r2SCAN predicts that Al$_{6}$Sr$_{2}$O$_{11}$ (Pnnm) (calculated at 600 K) has a lattice thermal conductivity within one 100 nm grain (a) of 2.4 W/(m K), a lattice thermal conductivity within one 100 nm grain (b) of 1.5 W/(m K) and a lattice thermal conductivity within one 100 nm grain (c) of 2.5 W/(m K).
r2SCAN predicts that RhCaSr$_{2}$O$_{6}$ (P2$_{1}$/c) (calculated at 600 K) has a lattice thermal conductivity within one 100 nm grain (a) of 1.3 W/(m K), a lattice thermal conductivity within one 100 nm grain (b) of 1.2 W/(m K) and a lattice thermal conductivity within one 100 nm grain (c) of 1.4 W/(m K).
r2SCAN+rVV10 gives Ga$_{2}$Mg$_{2}$Se$_{2}$S$_{3}$ (P$\bar{3}$m1) (calculated at 300 K) a lattice thermal conductivity within one 100 nm grain (a) of 7.2 W/(m K), a lattice thermal conductivity within one 100 nm grain (b) of 7.2 W/(m K) and a lattice thermal conductivity within one 100 nm grain (c) of 0.63 W/(m K).
r2SCAN predicts that PdF$_{4}$ (Fdd2) (calculated at 300 K) has a lattice thermal conductivity within one 100 nm grain (a) of 3.0 W/(m K), a lattice thermal conductivity within one 100 nm grain (b) of 3.8 W/(m K) and a lattice thermal conductivity within one 100 nm grain (c) of 1.9 W/(m K).